| compound | symmetry | case | theory | result |
|---|---|---|---|---|
| In5AlP6 | P3m1 | - | GFN1-xTB (tight binding) | Voigt–Reuss–Hill shear modulus 25.60 GPa; aggregate Young's modulus Y (VRH) 68.22 GPa; elastic stiffness c11 104.4 GPa; elastic stiffness c12 52.81 GPa; elastic stiffness c13 44.63 GPa; elastic stiffness c33 117.3 GPa |
| Ca2Ag3Ga3 | Pm | - | PET-OMat-S (machine-learned potential) | Voigt–Reuss–Hill shear modulus 20.56 GPa; aggregate Young's modulus Y (VRH) 54.29 GPa |
| LuYO3 | P3m1 | - | MACE-MPA-0 (machine-learned potential) | Voigt–Reuss–Hill shear modulus 49.01 GPa; aggregate Young's modulus Y (VRH) 133.0 GPa; elastic stiffness c11 263.8 GPa; elastic stiffness c12 148.3 GPa; elastic stiffness c13 104.1 GPa; elastic stiffness c33 191.8 GPa |
| Sn2SSe | R-3m | same cell size and shape as Pb2SSe | GGA-PBE | Voigt–Reuss–Hill shear modulus 26.01 GPa; aggregate Young's modulus Y (VRH) 63.04 GPa; elastic stiffness c11 69.02 GPa; elastic stiffness c12 17.57 GPa; elastic stiffness c13 22.95 GPa; elastic stiffness c33 62.98 GPa |